Calculated properties

Crystal  Symmetry  System  Method  Nearest-neighbor O-Zn distance (charge state 0) [Å]  Δr(O) from the lattice site, q = 0 [Å]
ordered ZnSe0.25S0.75  P-43m  O incorporated on the S sublattice (O_S), ordered phase of the alloy  DD-RSH-CAM  2.03  0.00